Calculated properties

Within PBEsol+SOC, MnTiSc2Si2 (space group P-4m2) is found to have a calculated band gap of 0.00 eV.
Within DFT (r2SCAN), TaYN2(10-10) surface (space group R-3m) (4.6 Å film) is found to have a calculated band gap of 0.00 eV.
The (111) facet of cubic diamond (C) (4.1 Å film, hydrogen-capped) was studied in PBEsol+D3(BJ) (remark: doubtful), where its calculated band gap equals 4.52 eV. Measurements on bulk C (diamond, Fd-3m) find a band gap of 5.4 eV (300 K).
Within hybrid DFT (HSE06), Pd8Mg(100) surface (space group I4/mmm) (8.2 Å film) is found to have a calculated band gap of 0.00 eV.
Al3V2(001) surface (space group P4132) (10.0 Å film) was studied in r²SCAN+rVV10, where its calculated band gap equals 0.00 eV.
SnCuO3 (space group Pmma) was studied in r²SCAN+D3(BJ), where its calculated band gap equals 0.00 eV.
Within mBEEF, InTeS(010) surface (space group Cmcm) (13.8 Å film) is found to have a calculated band gap of 0.00 eV.
The (110) surface of Cs2NaTiF6 (space group Fm-3m) (9.3 Å film) was studied in HISS, where its calculated band gap equals 4.01 eV.
The (10-10) surface of Hf2RuAl3 (space group P63/mmc) (13.6 Å film) was studied in DFT (r2SCAN), where its calculated band gap equals 0.00 eV.
A (0001) film of Fe (about 8 Å thick) was studied in hybrid DFT (HSE06), where its calculated band gap equals 0.00 eV.
Al6ScZr (space group Fm-3m) was studied in DFT (PBEsol), where its calculated band gap equals 0.00 eV.
Fe4ZrSi2(100) surface (space group P42/mnm) (3.4 Å film) was studied in hybrid DFT (HSE06), where its calculated band gap equals 0.00 eV.